DFT results

r2SCAN gives ureyite (NaCrSi2O6) an elastic constant C44 of 75.4 GPa and an elastic constant C66 of 102 GPa.
r2SCAN predicts that K2Ca(CO3)2 (R-3m) has an elastic constant C44 of 14.0 GPa and an elastic constant C66 of 44.4 GPa.
In experiments on Y3Al5O12 (Ia-3d), the C44 is 115 GPa (cubic). r2SCAN predicts that YAG (Y3Al5O12) (Ia-3d) has an elastic constant C44 of 115 GPa and an elastic constant C66 of 115 GPa.
r2SCAN gives orthorhombic BeSiN2 (Pna21) an elastic constant C44 of 167 GPa and an elastic constant C66 of 195 GPa.